TiMo3 (space group Immm); HSE12s; calculated band gap: 0.0 eV
Sc2SiSe (space group C2/m); HSEsol; calculated band gap: 0.0 eV
HfSSe (space group P3m1); r2SCAN+D3(BJ); calculated band gap: 0.7 eV
Mo2CrS2Se4 (space group P3m1); r2SCAN-L (remark: not the ground state; doubtful); calculated band gap: 0.0 eV
RbTl2NbSe4 (space group I-42m), at 2 GPa; r2SCANh; calculated band gap: 2.6 eV
Mg2PbSiSb4 (space group I-4), +0.8% biaxial strain in the (001) plane; HSE06; calculated band gap: 0.7 eV
BaPbSO6 (space group P312); PBEsol; calculated band gap: 1.5 eV
NaCl-type NaBr; HSE06@PBE; calculated band gap: 5.3 eV [experiment: band gap = 7.4 eV]
Zn2ZrN2 (space group P-3m1); PBEsol; calculated band gap: 0.0 eV
ScBiS3 (space group R3c), +1.6% uniaxial strain along [1-100]; r2SCANh; calculated band gap: 2.5 eV
V3IrPt2 (space group C2/m); LDA; calculated band gap: 0.0 eV
Cu6SnWSe4S4 (space group Imm2); HSE06; calculated band gap: 1.4 eV